1. Li6PO5I (space group F-43m, No. 216): LDA theoretical smallest valence-to-conduction band gap at the same k-point 5.586 eV
2. SnGe4Si7 (space group P3m1), +3% biaxial strain in the (0001) plane: B1WC theoretical smallest valence-to-conduction band gap at the same k-point 0.580 eV
3. Tl4HClBr2 (space group P2/m, No. 10), in the Cs4HClBr2 lattice: DD-RSH-CAM theoretical smallest valence-to-conduction band gap at the same k-point 3.284 eV
4. IrKS2 (space group P-3m1, No. 164): evGW0@PBEsol theoretical smallest valence-to-conduction band gap at the same k-point 2.246 eV
5. GaCaAsO (space group P63mc, No. 186), +2.25% shear deformation between [0001] and [1-100]: HSE06 theoretical smallest valence-to-conduction band gap at the same k-point 2.485 eV, harmonic mean of the directional hole effective masses 0.229 m0, E(ε) − E(0) 0.914 meV atom⁻¹, σ_shear 0.681 GPa
6. MoCuSe4 (space group P-1, No. 2): HISS (remark: doubtful) theoretical smallest valence-to-conduction band gap at the same k-point 0.623 eV
7. CdZn3S3Se (space group Pmm2): HSE06 theoretical smallest valence-to-conduction band gap at the same k-point 2.575 eV
8. magnesium metasilicate post-perovskite (space group Cmcm, No. 63), -3% (001) biaxial strain: DD-r2SCANH theoretical smallest valence-to-conduction band gap at the same k-point 9.612 eV, median energy of optical excitations 18.31 eV [experiment: unstrained MgSiO3 (enstatite, Pbca): band gap = 8.8 eV (300 K, normal-incidence specular reflectance)]